First-principles data

Task: estimate the r2SCAN meta-GGA result for LaW4O12 [Im-3m].
Answer: bulk modulus 246 GPa